## Ni (nickel) (Fm-3m, cubic), He_i, ferromagnetic, energetically preferred site, He with 4 Ni neighbors
RPBE results
remark: rough, from a coarse k-mesh
defect relaxation volume: 9.1 Å^3